Computed values

r²SCAN+rVV10 run on silver niobium oxide (Ag₂NbO₃) (No. 28) finished: net moment = 0.00 μB per atom